Calculated properties

amorphous FeCrB (atomic ratio Fe:Cr:B = 65:9:26) by DFT (r2SCAN) (remark: a learned potential made the glass) -> mass density 7.123 g/cm^3, mean coordination number ⟨r⟩ 12.1, mean bond length 2.445 Å, E_form 0.0383 eV atom⁻¹
amorphous SbTeSe (atomic ratio Sb:Te:Se = 22:49:29) by r²SCAN+rVV10 (remark: a learned potential made the glass) -> mass density 5.556 g/cm^3, Young's modulus 18.7 GPa, mean coordination number ⟨r⟩ 2.43, mean bond length 2.757 Å, E_form -0.0162 eV atom⁻¹
amorphous GeSiTeSe (atomic ratio Ge:Si:Te:Se = 21:9:47.6:22.4) by a learned potential -> mass density 4.656 g/cm^3, atom density 29.14 atoms/nm³, average coordination 2.646
amorphous Al–Sr–La–Nb–O (24.4 at.% Al, 6.8 at.% Sr, 5.6 at.% La, 3.2 at.% Nb and 59.9 at.% O) by r²SCAN+rVV10 (remark: a learned potential made the glass) -> mass density 3.963 g/cm^3, Young's modulus 95.7 GPa, cation coordination number (mean) 5.19, mean bond length 2.122 Å, E_form -3.30 eV atom⁻¹
amorphous Ti–Y–O (22.7 at.% Ti, 12.8 at.% Y and 64.5 at.% O) by r²SCAN+rVV10 (remark: a learned potential made the glass) -> mass density 4.515 g/cm^3, Young's modulus 132 GPa, cation coordination number (mean) 6.15, mean bond length 2.097 Å, E_form -3.55 eV atom⁻¹
amorphous Zn–W–In–O (34.6 at.% Zn, 6.1 at.% W, 2.6 at.% In and 56.7 at.% O) by r²SCAN+rVV10 (remark: a learned potential made the glass) -> mass density 6.186 g/cm^3, Young's modulus 82.6 GPa, cation coordination number (mean) 4.50, mean bond length 1.981 Å, E_form -1.74 eV atom⁻¹
amorphous Si–Al–Ca–O–N (24.7 at.% Si, 10.4 at.% Al, 3.5 at.% Ca, 47.3 at.% O and 14.1 at.% N) by r²SCAN+rVV10 (remark: a learned potential made the glass) -> mass density 2.717 g/cm^3, Young's modulus 112 GPa, cation coordination number (mean) 4.26, mean bond length 1.805 Å, E_form -2.57 eV atom⁻¹
amorphous Si–Bi–Te–O (17.1 at.% Si, 5.5 at.% Bi, 11.6 at.% Te and 65.8 at.% O) by r²SCAN+rVV10 (remark: a learned potential made the glass) -> mass density 4.652 g/cm^3, Young's modulus 54.8 GPa, cation coordination number (mean) 4.21, mean bond length 1.859 Å, E_form -2.08 eV atom⁻¹
amorphous Al–Ba–Si–Ca–O (16.2 at.% Al, 14.1 at.% Ba, 6.4 at.% Si, 6 at.% Ca and 57.3 at.% O) by r²SCAN+rVV10 (remark: a learned potential made the glass) -> mass density 3.950 g/cm^3, Young's modulus 61.7 GPa, cation coordination number (mean) 5.28, mean bond length 2.291 Å, E_form -3.22 eV atom⁻¹
amorphous Si–Y–O–N (29.1 at.% Si, 11.3 at.% Y, 28.6 at.% O and 31 at.% N) by r²SCAN+rVV10 (remark: a learned potential made the glass) -> mass density 3.636 g/cm^3, Young's modulus 142 GPa, cation coordination number (mean) 4.71, mean bond length 1.967 Å, E_form -2.18 eV atom⁻¹
amorphous CoFeB (atomic ratio Co:Fe:B = 52:28:20) by DFT (r2SCAN) (remark: a learned potential made the glass) -> mass density 7.990 g/cm^3, mean coordination number ⟨r⟩ 12.3, mean bond length 2.430 Å, E_form 0.00529 eV atom⁻¹
amorphous Zn–In–Si–Mg–O (20.2 at.% Zn, 11.4 at.% In, 6.6 at.% Si, 5.7 at.% Mg and 56.1 at.% O) by r²SCAN+rVV10 (remark: a learned potential made the glass) -> mass density 5.176 g/cm^3, Young's modulus 102 GPa, cation coordination number (mean) 4.60, mean bond length 2.002 Å, E_form -2.04 eV atom⁻¹
amorphous GeTeSe (atomic ratio Ge:Te:Se = 41:50:9) by r²SCAN+rVV10 (remark: a learned potential made the glass) -> mass density 5.338 g/cm^3, Young's modulus 25.5 GPa, mean coordination number ⟨r⟩ 2.83, mean bond length 2.654 Å, E_form 0.0212 eV atom⁻¹
amorphous Si–Al–O (19.2 at.% Si, 17 at.% Al and 63.8 at.% O) by r²SCAN+rVV10 (remark: a learned potential made the glass) -> mass density 2.539 g/cm^3, Young's modulus 82.8 GPa, cation coordination number (mean) 4.16, mean bond length 1.703 Å, E_form -3.03 eV atom⁻¹
amorphous Si–Al–O (20.8 at.% Si, 15.1 at.% Al and 64.2 at.% O) by r²SCAN+rVV10 (remark: a learned potential made the glass) -> mass density 2.414 g/cm^3, Young's modulus 80.9 GPa, cation coordination number (mean) 4.09, mean bond length 1.689 Å, E_form -3.02 eV atom⁻¹
amorphous Ta–Zr–O (20.6 at.% Ta, 9.3 at.% Zr and 70.1 at.% O) by r²SCAN+rVV10 (remark: a learned potential made the glass) -> mass density 7.029 g/cm^3, Young's modulus 113 GPa, cation coordination number (mean) 5.94, mean bond length 2.019 Å, E_form -3.20 eV atom⁻¹
amorphous FeCoScB (atomic ratio Fe:Co:Sc:B = 60:14:14:12) by DFT (r2SCAN) (remark: a learned potential made the glass) -> mass density 6.619 g/cm^3, mean coordination number ⟨r⟩ 12.2, mean bond length 2.601 Å, E_form -0.0115 eV atom⁻¹
amorphous Al–B–Si–O (12.8 at.% Al, 12.8 at.% B, 12 at.% Si and 62.4 at.% O) by r²SCAN+rVV10 (remark: a learned potential made the glass) -> mass density 2.303 g/cm^3, Young's modulus 62.5 GPa, cation coordination number (mean) 3.77, mean bond length 1.619 Å, E_form -2.86 eV atom⁻¹
amorphous Ge27Sb19Se54 by r²SCAN+rVV10 (remark: a learned potential made the glass) -> mass density 4.899 g/cm^3, Young's modulus 21.9 GPa, mean coordination number ⟨r⟩ 2.76, mean bond length 2.530 Å, E_form -0.146 eV atom⁻¹
amorphous Sn–Hf–In–Ga–O (10.4 at.% Sn, 9.7 at.% Hf, 8.6 at.% In, 7.2 at.% Ga and 64 at.% O) by r²SCAN+rVV10 (remark: a learned potential made the glass) -> mass density 7.231 g/cm^3, Young's modulus 130 GPa, cation coordination number (mean) 5.73, mean bond length 2.073 Å, E_form -2.37 eV atom⁻¹
amorphous Zn62In38 oxide by r²SCAN+rVV10 (remark: a learned potential made the glass) -> mass density 6.134 g/cm^3, Young's modulus 97.2 GPa, cation coordination number (mean) 4.62, mean bond length 2.059 Å, E_form -1.63 eV atom⁻¹
amorphous Sn–In–Ge–O (18.4 at.% Sn, 8.3 at.% In, 8 at.% Ge and 65.3 at.% O) by r²SCAN+rVV10 (remark: a learned potential made the glass) -> mass density 6.243 g/cm^3, Young's modulus 107 GPa, cation coordination number (mean) 5.52, mean bond length 2.036 Å, E_form -1.74 eV atom⁻¹
amorphous Si–B–Li–O (28.3 at.% Si, 3.9 at.% B, 3.6 at.% Li and 64.2 at.% O) by r²SCAN+rVV10 (remark: a learned potential made the glass) -> mass density 2.184 g/cm^3, Young's modulus 61.8 GPa, cation coordination number (mean) 3.86, mean bond length 1.637 Å, E_form -2.88 eV atom⁻¹
amorphous PTe (atomic ratio P:Te = 13:87) by r²SCAN+rVV10 (remark: a learned potential made the glass) -> mass density 5.483 g/cm^3, Young's modulus 18.5 GPa, mean coordination number ⟨r⟩ 2.33, mean bond length 2.749 Å, E_form 0.142 eV atom⁻¹